## Ba4MgSi2N6 [Fddd]
r²SCAN results
first-order pressure coefficient of the electronic gap: 9.0 meV/GPa
theoretical bandgap volume deformation potential αV: -0.72 eV
theoretical volume deformation potential of the minimum direct band gap: -0.47 eV
B: 79.8 GPa